At the r²SCAN+rVV10 level, a lone Ta adatom on 1.5% biaxially compressed Rh(111) (remark: not checked against measurements; the slab's magnetism may be an artefact) shows a surface migration energy by the hopping mechanism, easiest direction of 0.390 eV.